Simulation summary

crystal	symmetry	case	theory	remark	surface energy [J/m²]
(11-20)-oriented Ga1 O2 Pd1 surface	R-3m, no. 166	slab thickness = 4.4 Å	SevenNet-0 (machine-learned potential)	-	0.92
(110)-oriented Ag1 Au1 Sn1 surface	F-43m, no. 216	slab thickness = 11.3 Å	GGA-PBEsol	-	0.81
(110)-oriented Au1 Rb1 Te3 U1 surface	Cmcm, no. 63	slab thickness = 12.5 Å	PET-OMat-S (machine-learned potential)	-	0.32
Cs2AuMnBr6	I4/mmm	(100) surface, 7.7 Å film	GGA-PBEsol	-	0.11
scheelite-type LuVO4	I41/a	(101) surface, 13.5 Å film	HSE12s	doubtful: it includes the strain energy of another functional's geometry	1.01
(100)-oriented Co3 Mo1 Ni4 surface	I4/mmm, no. 139	slab thickness = 6.9 Å	SevenNet-l3i5 (machine-learned potential)	-	2.41
(100)-oriented Co1 Pd1 Si1 surface	P4/nmm, no. 129	slab thickness = 3.5 Å	PBEsol+SOC	doubtful: it includes the strain energy of another functional's geometry	2.22
(001)-oriented rock-salt InSe surface	Fm-3m, no. 225	slab thickness = 8.7 Å	PET-OMat-S (machine-learned potential)	-	0.18
(100)-oriented Pt1 Ti2 surface	I4/mmm, no. 139	slab thickness = 6.3 Å	r2SCAN+SOC	-	2.28
Pb2SnSTe2	P3m1	(11-20) surface, 11.0 Å film	r2SCAN+rVV10+SOC	-	0.42
(10-11)-oriented β-Ta₂N surface	-	slab thickness = 10.0 Å	GGA-PBEsol	-	3.17
(10-10)-oriented Al1 As2 Hf6 surface	P-62m, no. 189	slab thickness = 18.8 Å	r2SCAN+SOC	doubtful: it includes the strain energy of another functional's geometry	1.83